Formula & Symmetry & System & Functional & Surface energy [J m⁻²] \\
\hline
K2CdSnS4 & I-42m & (001) surface, 10.1 Å film & PBEsol & 0.82 \\